First-principles data

At the r2SCAN+rVV10 level, acetone adsorbed on bare monoclinic ZrO2(-111) (molecular adsorption, coverage 0.75 nm⁻²) (remark: a bond of the surface opens) shows an adsorbate binding energy Eb (more negative = stronger binding) of -1.64 eV.
At the RPBE//rev-vdW-DF2 level, adsorbed CO on the Al/Cu-terminated (001) facet of the η2 phase of CuAl (lattice parameters a > c > b) (remark: the same calculation in rev-vdW-DF2 missed its lab check) shows an adsorption energy ΔE_ads (exothermic negative) of -0.46 eV and a formation energy referenced to gas-phase CH4, H2O and H2 of 2.26 eV.
At the RPBE//rev-vdW-DF2 level, SiH3CH2CHCH2 on Co/Si-terminated CoSi2(110) (remark: the same calculation in rev-vdW-DF2 missed its lab check) shows an adsorption energy ΔE_ads (exothermic negative) of -0.53 eV and a formation energy referenced to gas-phase CH4, SiH4 and H2 of 2.84 eV.
At the rev-vdW-DF2//r2SCAN+rVV10 level, InMe3 adsorbed on hydroxylated tetragonal SrTiO3(001), SrO-ended, with 3.3 OH that bridge two Sr and 3.3 lattice OH per nm² (molecular adsorption, coverage 0.83 nm⁻²) (remark: not checked against measurements; the real surface's reconstruction is left out; the surface is metastable, as it has a lower form; a bond of the surface opens) shows an adsorbate binding energy Eb (more negative = stronger binding) of -1.36 eV.
At the rev-vdW-DF2 level, Rh(CH2CHCH2)(CO)2 on Si-terminated MnP-type RhSi(011) (cell axes b < a < c) pre-covered with 7.6 I/nm² (cell cross-section 1.58 nm^2) (remark: this method missed its lab check on clean surfaces; an adsorbed state may be short-lived) shows an adsorption energy ΔE_ads (exothermic negative) of -0.58 eV.
At the optB88-vdW//rev-vdW-DF2 level, C2H4 on Al-terminated Ni2Al3(10-11) (remark: the same calculation in rev-vdW-DF2 missed its lab check) shows an adsorption energy ΔE_ads (exothermic negative) of -1.71 eV and a formation energy with CH4(g) and H2(g) as reference states of 0.61 eV.
At the RPBE//rev-vdW-DF2 level, CH3OH on the (111) face of rhodium precovered by N,N′-dimethylacetamidinate at 2.5 per nm² (1.57 nm² cell, Me-amd: N,N'-dimethylacetamidinate) (remark: the same calculation in rev-vdW-DF2 missed its lab check on clean surfaces) shows an adsorption energy ΔE_ads (exothermic negative) of -0.04 eV.
At the optB88-vdW//rev-vdW-DF2 level, NiCp(NO) adsorbed on Ni/Si-terminated NiSi(111) precovered with 7.8 Ni per nm² (cell cross-section 1.16 nm^2) (remark: the same calculation in rev-vdW-DF2 missed its lab check on clean surfaces) shows an adsorption energy ΔE_ads (exothermic negative) of -3.21 eV.
At the RPBE//rev-vdW-DF2 level, W(CH3)6* on Si-terminated tetragonal WSi2(112) with H* preadsorbed at 7.2 nm⁻² (cell cross-section 1.24 nm^2) (remark: the same calculation in rev-vdW-DF2 missed its lab check on clean surfaces) shows an adsorption energy ΔE_ads (exothermic negative) of 0.64 eV and an E_ads − E_ads(clean surface), positive if weaker of 0.27 eV.
According to RPBE-D3//r2SCAN+rVV10, N(SiH3)3 on a clean In0.5Ga0.5As(110) surface (molecular adsorption, coverage 0.69 nm⁻²) (remark: the same calculation in r2SCAN+rVV10 missed its lab check; the alloy is an ordered stand-in) has an adsorbate binding energy Eb (more negative = stronger binding) of -0.63 eV.
At the HSE06-D3//r2SCAN+rVV10 level, octafluorocyclobutane adsorbed on fluorinated wurtzite ZnO(10-10), with 11.9 F per nm² (molecular adsorption, coverage 0.75 nm⁻²) (remark: not checked against measurements; the surface is metastable, as it has a lower form) shows an adsorbate binding energy Eb (more negative = stronger binding) of -0.35 eV.
At the r2SCAN+rVV10//rev-vdW-DF2 level, AlCl3 adsorbed on Al/Ir-terminated IrAl(110) precovered with 9.8 F per nm² (1.02 nm² cell) (remark: the same calculation in rev-vdW-DF2 missed its lab check on clean surfaces; the surface itself rearranges; the layer rearranges into a lower form than its reference; an adsorbed state may be short-lived; it may split as it lands; the layer has a lower arrangement that the search missed; the search may have missed a lower arrangement of the layer; may include a further rebuilding of the surface) shows an adsorption energy ΔE_ads (exothermic negative) of -2.60 eV.
At the r2SCAN+rVV10 level, SiH(NMe2)3 adsorbed on bare bixbyite In2O3(111) (molecular adsorption, coverage 0.56 nm⁻²) (remark: not checked against measurements; at best metastable, as a reacted form is lower in r2SCAN+rVV10) shows an adsorbate binding energy Eb (more negative = stronger binding) of -1.76 eV.
At the optB88-vdW//rev-vdW-DF2 level, adsorbed NO on Ru(0001) bearing 1.3 preadsorbed 2,4-dimethylpentadienyl (dmpd) groups per nm² (1.59 nm² cell, dmpd: 2,4-dimethylpentadienyl) (remark: the same calculation in rev-vdW-DF2 missed its lab check on clean surfaces) shows an adsorption energy ΔE_ads (exothermic negative) of -3.00 eV.
According to r2SCAN+rVV10, CF4 on unpassivated, bare Cu(100) (molecular adsorption, coverage 0.99 nm⁻²) (remark: this method missed its lab check) has an adsorbate binding energy Eb (more negative = stronger binding) of -0.21 eV.
According to r2SCAN+rVV10//rev-vdW-DF2, Sc(Me-amd)3 adsorbed on Al/Sc-terminated Al3Sc(111) precovered with 6.9 H per nm² (2.03 nm² cell, Me-amd: N,N'-dimethylacetamidinate) (remark: the same calculation in rev-vdW-DF2 missed its lab check on clean surfaces; the search may have missed a lower arrangement of the layer) has an adsorption energy ΔE_ads (exothermic negative) of -2.00 eV.
According to RPBE//rev-vdW-DF2, cyclo[CH(CH2CH3)CH2CH2CH2CH2](ads) on NiAl(100), Al-terminated (remark: the same calculation in rev-vdW-DF2 missed its lab check) has an adsorption energy ΔE_ads (exothermic negative) of 0.24 eV and a formation energy with CH4(g) and H2(g) as reference states of 5.91 eV.
According to rev-vdW-DF2//r2SCAN+rVV10, atomic N adsorbed on fluorinated bixbyite Y2O3(111), with 9.3 F per nm² (adsorbate density 0.52 nm^-2) (remark: not checked against measurements; one of several forms of this termination; a bond of the surface opens) has an adsorbate binding energy Eb (more negative = stronger binding) of -1.90 eV and an energy of adsorption from half an isolated N2 molecule of 3.25 eV.
According to r2SCAN+rVV10//rev-vdW-DF2, CH3Br on the Mo/Si-terminated (110) surface of tetragonal MoSi2 (remark: the same calculation in rev-vdW-DF2 missed its lab check) has an adsorption energy ΔE_ads (exothermic negative) of -0.88 eV and a formation energy referenced to gas-phase CH4, HBr and H2 of -0.03 eV.
According to rev-vdW-DF2, RuH2(PF3)4 adsorbed on Al-terminated RuAl(100) precovered with 1.9 CH3CH(CH2)CH3 per nm² (1.61 nm² cell) (remark: this method missed its lab check on clean surfaces; an adsorbed state may be short-lived) has an adsorption energy ΔE_ads (exothermic negative) of -0.87 eV.
According to r2SCAN+rVV10//rev-vdW-DF2, H2 adsorbed on Si-terminated NiSi2(111) precovered with 15.6 Si per nm² (1.15 nm² cell) (remark: the same calculation in rev-vdW-DF2 missed its lab check on clean surfaces) has an adsorption energy ΔE_ads (exothermic negative) of -0.03 eV and an E_ads − E_ads(clean surface), positive if weaker of 0.01 eV.
According to RPBE//rev-vdW-DF2, H2 adsorbed on Ir(211) precovered with 2.2 acac per nm² (1.82 nm² cell, acac: acetylacetonate) (remark: the same calculation in rev-vdW-DF2 missed its lab check on clean surfaces; it may split as it lands) has an adsorption energy ΔE_ads (exothermic negative) of 0.01 eV.
According to RPBE//rev-vdW-DF2, Si2Cl6 adsorbed on the Co/Si-terminated (100) surface of CoSi precovered with 2.6 Me-amd per nm² (1.56 nm² cell, Me-amd: N,N'-dimethylacetamidinate) (remark: the same calculation in rev-vdW-DF2 missed its lab check on clean surfaces) has an adsorption energy ΔE_ads (exothermic negative) of 2.10 eV.
At the RPBE//rev-vdW-DF2 level, TiI4 on Al3Ti(110) with Al termination and an Ti precoverage of 17.9 per nm² (cell cross-section 1.4 nm^2) (remark: the same calculation in rev-vdW-DF2 missed its lab check on clean surfaces; the program warned about an electronic state; it may split as it lands) shows an adsorption energy ΔE_ads (exothermic negative) of -5.01 eV and an E_ads − E_ads(clean surface), positive if weaker of -3.96 eV.